amorphous HfO$_{2}$ sandwiched between TiN(111) electrodes with 5.2 additional O atoms/nm², model's 2 Hf atoms bonded to eight O in the amorphous HfO2 in a stack by PBEsol on r2SCAN geometries (remark: atoms' shifts narrowly missed their lab check; one small model of the interface; the stack has a lower, rebuilt form; the shift's zero is unsure by a few tenths of an eV; the frozen core made Hf's shifts 21% too large in test molecules) → average initial-state contribution to the Hf 4f binding-energy shift, measured from the mean line 3 to 5.5 Å into the amorphous HfO$_{2}$ from the metal 0.15 eV, min. initial-state Hf 4f BE shift vs. the mean BE in a-HfO$_{2}$, 3–5.5 Å from the metal 0.06 eV, max. initial-state Hf 4f BE shift vs. the mean BE in a-HfO$_{2}$, 3–5.5 Å from the metal 0.24 eV